DFT results

formula, system, method, nearest-neighbor P-O distance (charge state +7) [angstrom]
LiNbO3-type LiTaO3, P dopant on an O site, r²SCAN, 1.71